At the r²SCAN+rVV10//rev-vdW-DF2 level, the H-elimination step cyclo[C(CH2CH3)CH2CH2CH2CH2]* → cyclo[C(CH2CH3)CH2CH2CH2CH]* + H* on an Ir(100) slab (remark: the same calculation in rev-vdW-DF2 missed its lab check) shows a transition-state energy relative to the adsorbed reactant of 0.17 eV.
At the rev-vdW-DF2 level, the reaction Rh(acac)3* → Rh(acac)2* + acac* on Rh(111) precovered with 0.6 acac per nm² (1.57 nm² cell, acac: acetylacetonate) (remark: this method missed its lab check on clean surfaces' barriers; an earlier saddle may be higher) shows a transition-state energy relative to the adsorbed reactant of 1.53 eV.